Computed values

Crystal  Symmetry  Method  PBE magnetic polarization μ_0M [T]
F7Fe2Rb  No. 189  GGA-PBE  0.00